Simulation summary

With r²SCAN, we obtain for monoclinic ZnSc4Se2S (P2/m, monoclinic) an interband ε2 (3 eV) of 5.8 and an interband ε2 (5 eV) of 6.4.